Computed values

Q: What does MS1 give for a neutral Y interstitial in YPd2Si (space group P63/mmc) (32-atom cell, from the pure elements) (remark: doubtful: it includes the strain energy of another functional's geometry)?
A: The E_form is 1.68 eV.

Q: What does PBEsol give for tetragonal SrGaN (space group P4/nmm, #129)?
A: The calculated E_gap is 0.00 eV.

Task: estimate the PBEsol result for a (111) slab of cubic Y6Al2O (space group Fm-3m, #225) (10.9-Å-thick slab).
Answer: surface energy γ 1.21 J m⁻²

Q: What does CAM-B3LYP give for a neutral Mg-on-Ni antisite in MgNiF5 (space group C2/c) (28-atom cell) (remark: not the ground state; doubtful: the run may have ended in a false, metastable or unconverged electronic or spin state)?
A: The calculated max. energy gap near EF is 2.914 eV, the calculated HOMO-LUMO energy gap ΔEHL is 0.000 eV and the largest on-site spin moment is 0.794 μB.

Task: estimate the r2SCAN result for Cs4Mg2Cd2Sb3As (space group Fmm2).
Answer: V/N 35.6 Å^3/atom

Q: What does HISS give for Mo-site Nb (Nb_Mo) in tetragonal Mo2RhCo (space group P4/mmm, #123) (1 out of 16) (remark: doubtful: the cell isn't fully relaxed)?
A: The density of states within about 0.4 eV of the Fermi energy is 0.418 states/eV per atom.

Task: estimate the LDA result for monoclinic Ga6PSb4As (space group C2, #5) (remark: doubtful: it includes the strain energy of another functional's geometry).
Answer: excess enthalpy over a mechanical mixture of C2 Ga6PAs5 and C2 Ga6PSb5 7.555 meV/atom

Q: What does HSE06 give for the (11-20) surface of CrTiHfN3 (space group P3m1) (9.2 Å film) (remark: not the ground state; doubtful: the cells may be in different spin or electronic states, so their differences needn't come from the stated change)?
A: The density of states within about 0.2 eV of the Fermi energy is 0.157 states/eV per atom and the spin polarization P close to the Fermi level is -40.65 %.

Task: estimate the rVV10 result for Te-site Sb (Sb_Te) in trigonal ordered Hf0.5Ti0.5Se1.5Te0.5 (space group P3m1, #156) (1 out of 4).
Answer: ΔE_sub 1.12 eV

Q: What does LDA give for tetragonal KAuTe2 (space group P4/mbm, #127) (remark: doubtful)?
A: The hole effective mass mh* harmonically averaged over directions is 1.442 m0.

Task: estimate the HSE06 result for a (010) slab of orthorhombic Ca2GeS4 (space group Fddd, #70) (12.1-Å-thick slab).
Answer: mean NN distance 2.378 angstrom, film thickness t from the outermost nuclear positions 11.82 angstrom and min. internuclear distance 2.205 angstrom

Q: What does rev-vdW-DF2 give for monoclinic Hf2PtSe4S2 (space group Cm, #8)?
A: The V/N is 22.9 Å^3/atom.

Task: estimate the HSE06 result for trigonal ordered AlP0.75As0.25 (space group P3m1, #156).
Answer: unit-cell parameter a 3.897 angstrom, unit cell dimension c 12.80 angstrom, density 2.720 g cm⁻³, mean NN distance 2.383 angstrom and min. internuclear distance 2.375 angstrom

Task: estimate the r2SCAN result for an ultrathin sheet of orthorhombic PtOF2 (space group Pca2_1, #29) (1-layer slab).
Answer: VBM depth below vacuum 9.23 eV

Task: estimate the PBEsol result for neutral P on the Sb site (P_Sb) in trigonal ordered In0.5Al0.5P0.5Sb0.5 (space group P3m1, #156) (36-site supercell).
Answer: density of states within about 0.4 eV of the Fermi energy 0.104 states/eV per atom

Task: estimate the r2SCAN+D4+SOC result for a (100) slab of tetragonal BaAlSiF (space group P4/nmm, #129) (12.6-Å-thick slab).
Answer: VBM depth below vacuum 3.23 eV